{"formula": "GeTe₂", "sg": "I4̄2d", "case": "600 K", "xc": "r²SCAN+rVV10", "median mean free path Λ of thermal energy carriers [nm]": 6.9, "median group velocity vg of the heat carriers [km s⁻¹]": 1.3, "median lifetime of heat-carrying phonons [ps]": 5.2}
{"formula": "F₃O₃Ru₂", "sg": "R3̄", "xc": "PBEsol+U", "remark": "without LO-TO splitting", "ω_max(Γ) [cm-1]": 850}
{"formula": "CuSSeY", "sg": "P3m1", "xc": "r²SCAN", "αe": 1.19, "e⁻ polaron binding energy [meV]": 37, "polaronic electron mass [m_e]": 1.2, "hole Fröhlich parameter αh": 0.873, "hole polaron binding energy [meV]": 27, "m_pol (holes) [m_e]": 0.71}
{"formula": "AgGa3As2Se2", "sg": "P-4m2", "xc": "r²SCAN", "frequency of the most intense IR-active phonon [cm-1]": 263, "intensity of the strongest infrared line [km/mol]": 502, "infrared intensity sum [km/mol]": 1353, "highest polar LO phonon frequency [cm-1]": 285}
{"formula": "Li3TaO4", "sg": "P2/c", "case": "electrons", "xc": "r²SCAN with spin–orbit coupling", "Seebeck coefficient (1e+18 cm⁻³ doping, 300 K) [uV/K]": -606, "Seebeck coefficient (1e+19 cm⁻³ doping, 300 K) [uV/K]": -410, "Seebeck coefficient (1e+20 cm⁻³ doping, 300 K) [uV/K]": -233, "Seebeck coefficient (1e+21 cm⁻³ doping, 300 K) [uV/K]": -107}
{"formula": "Sc6SeO12", "sg": "R-3", "xc": "r²SCAN", "phonon free energy at 50 K [meV atom⁻¹]": 73, "phonon free energy at 100 K [meV atom⁻¹]": 72, "phonon free energy at 200 K [meV atom⁻¹]": 66, "phonon free energy at 298 K [meV atom⁻¹]": 54, "phonon free energy at 600 K [meV atom⁻¹]": -20, "phonon free energy at 1000 K [meV atom⁻¹]": -173}
{"formula": "Ba₂InOSb", "sg": "P2₁/m", "xc": "r²SCAN+rVV10", "remark": "without LO-TO splitting", "ω_max(Γ) [cm-1]": 393}
{"formula": "As₃BrHg₂", "sg": "C2/c", "case": "p-type carriers", "xc": "HSE06 with spin–orbit coupling", "Seebeck coefficient (1e+18 cm⁻³ doping, 600 K) [uV/K]": 639, "Seebeck coefficient (1e+19 cm⁻³ doping, 600 K) [uV/K]": 441, "Seebeck coefficient (1e+20 cm⁻³ doping, 600 K) [uV/K]": 254, "Seebeck coefficient (1e+21 cm⁻³ doping, 600 K) [uV/K]": 117}